CCSD(T)//ωB97X-D3(BJ) predicts that the ionizing electron–LaCl<sub>3</sub>(OH<sub>2</sub>) collision producing LaCl<sub>3</sub> + H<sub>2</sub>O⁺ + 2e in the gas phase (remark: not checked against measurements) has a 0 K thermochemical threshold energy of 13.54 eV. CCSD(T)//ωB97X-D3(BJ) predicts that the gas-phase dissociative electron attachment e⁻ + InCpMe → InMe + Cp⁻ (remark: not checked against measurements) has a 0 K thermochemical threshold energy of -0.62 eV. B2GP-PLYP-D3(BJ)//ωB97X-D3(BJ) gives dissociative electron attachment to gas-phase AlCl(AsH3) yielding Al(AsH3)⁻ + Cl (remark: not checked against measurements) a 0 K thermochemical threshold energy of 4.59 eV. ωB97M-V//ωB97X-D3(BJ) predicts that the gas-phase dissociative ionization e⁻ + YEtCl2 → YCl2 + C2H5⁺ + 2 e⁻ (remark: not checked against measurements) has a 0 K thermochemical threshold energy of 10.85 eV. CCSD(T)//ωB97X-D3(BJ) gives the reaction C(OH)<sub>2</sub>(g) + e⁻ → C(OH)⁺(g) + OH(g) + 2e⁻ (remark: not checked against measurements) a 0 K thermochemical threshold energy of 12.58 eV. CCSD(T)//ωB97X-D3(BJ) predicts that dissociative electron attachment to gas-phase NiCl<sub>2</sub>(AsH<sub>3</sub>) producing NiCl<sub>2</sub>⁻ and AsH<sub>3</sub> (remark: not checked against measurements) has a 0 K thermochemical threshold energy of -2.41 eV. CCSD(T)//ωB97X-D3(BJ) predicts that dissociative electron capture by gaseous CuCl(OH) to give Cu(OH) + Cl⁻ (remark: not checked against measurements) has a 0 K thermochemical threshold energy of -0.55 eV. r2SCAN-D4//ωB97X-D3(BJ) predicts that the reaction MoCl(CO)(g) + e⁻ → MoCl⁺(g) + CO(g) + 2e⁻ (remark: not checked against measurements) has a 0 K thermochemical threshold energy of 9.98 eV. r2SCAN-D4//ωB97X-D3(BJ) predicts that the gas-phase ion-pair formation e⁻ + SnH3(SMe) → SnH3⁺ + SMe⁻ + e⁻ (remark: not checked against measurements) has a 0 K thermochemical threshold energy of 8.81 eV. ωB97M-V//ωB97X-D3(BJ) gives the gas-phase dissociative ionization e⁻ + ScCl3(OH2) → ScCl3⁺ + H2O + 2 e⁻ (remark: not checked against measurements) a 0 K thermochemical threshold energy of 12.16 eV. PBE0-D3(BJ)//ωB97X-D3(BJ) gives the OH⁻ + AlCl(OH) fragmentation channel in DEA to gaseous AlCl(OH)<sub>2</sub> (remark: not checked against measurements) a 0 K thermochemical threshold energy of 3.64 eV. PBE0-D3(BJ)//ωB97X-D3(BJ) predicts that the ionizing collision of an electron with a free HfH molecule yielding Hf + H⁺ + 2e (remark: not checked against measurements; an atom's spin-orbit lowering may be too small) has a 0 K thermochemical threshold energy of 16.29 eV. B2GP-PLYP-D3(BJ)//ωB97X-D3(BJ) predicts that ion-pair production in the gas phase (e + C<sub>2</sub>HF → C<sub>2</sub>H⁺ + F⁻ + e) (parent molecule: fluoroacetylene) (remark: not checked against measurements) has a 0 K thermochemical threshold energy of 13.75 eV. CCSD(T)//ωB97X-D3(BJ) predicts that the ionizing electron–CH<sub>3</sub>CO collision producing CO + CH<sub>3</sub>⁺ + 2e in the gas phase (parent molecule: acetyl radical) (remark: not checked against measurements) has a 0 K thermochemical threshold energy of 10.17 eV. ωB97M-V//ωB97X-D3(BJ) gives the gas-phase electron-impact dissociative ionization SnF<sub>4</sub>(CO) + e⁻ → F⁺ + SnF<sub>3</sub>(CO) + 2e⁻ (remark: not checked against measurements) a 0 K thermochemical threshold energy of 22.07 eV. r2SCAN-D4//ωB97X-D3(BJ) gives the reaction PO(OH)(g) + e⁻ → PO⁺(g) + OH(g) + 2e⁻ (remark: not checked against measurements) a 0 K thermochemical threshold energy of 13.26 eV. ωB97M-V//ωB97X-D3(BJ) gives the gas-phase dissociative ionization e⁻ + AlH2(NMe3) → AlH(NMe3) + H⁺ + 2 e⁻ (remark: not checked against measurements) a 0 K thermochemical threshold energy of 15.83 eV. r2SCAN-D4//ωB97X-D3(BJ) gives the AlFCl⁻ + F dissociation channel of electron attachment to an isolated AlF<sub>2</sub>Cl molecule (remark: not checked against measurements) a 0 K thermochemical threshold energy of 4.52 eV. PBE0-D3(BJ)//ωB97X-D3(BJ) predicts that the gas-phase dissociative ionization e⁻ + MoCl3(PMe3) → MoCl3⁺ + PMe3 + 2 e⁻ (remark: not checked against measurements; a ground state's spin is unsure) has a 0 K thermochemical threshold energy of 10.54 eV. CCSD(T)//ωB97X-D3(BJ) gives ion-pair production in the gas phase (e + CrS<sub>2</sub> → CrS⁺ + S⁻ + e) (remark: not checked against measurements; some of this molecule's thresholds have a large triples correction) a 0 K thermochemical threshold energy of 8.94 eV. ωB97M-V//ωB97X-D3(BJ) predicts that the NbCl⁻ + O dissociation channel of electron attachment to an isolated NbOCl molecule (remark: not checked against measurements; a ground state's spin is unsure) has a 0 K thermochemical threshold energy of 6.39 eV. r2SCAN-D4//ωB97X-D3(BJ) gives the gas-phase dissociative ionization e⁻ + SiMe3(O2CH) → SiMe2(O2CH) + CH3⁺ + 2 e⁻ (remark: not checked against measurements) a 0 K thermochemical threshold energy of 13.80 eV. PBE0-D3(BJ)//ωB97X-D3(BJ) predicts that the gas-phase dissociative electron attachment e⁻ + HfF4(SMe2) → HfF4⁻ + Me2S (remark: not checked against measurements) has a 0 K thermochemical threshold energy of 0.34 eV. PBE0-D3(BJ)//ωB97X-D3(BJ) gives the gas-phase dissociative electron attachment e⁻ + Hdmae → (CH3)2NCH2CH2⁻ + OH (parent molecule: 2-dimethylaminoethanol) (remark: not checked against measurements) a 0 K thermochemical threshold energy of 3.87 eV.